the reaction cyclo[CCHCHCHCH]* → cyclo[CCCHCHCH]* + H* on Si-terminated PtSi(011) (axes b < a < c) by optB88-vdW//rev-vdW-DF2 (remark: the same calculation in rev-vdW-DF2 missed its lab check) => activation barrier from the adsorbed reactant 1.39 eV
Sc in fcc Ir at the Σ = 11 symmetric tilt boundary, GB plane (113), rotation axis [1-10], on an Ir site at a distance of 1.3 Å from the grain boundary plane, 1 solute atom per 0.86 nm² of boundary by r²SCAN (remark: this method missed its lab check) => segregation energy from a substitutional site in bulk Ir (negative if bound) -0.10 eV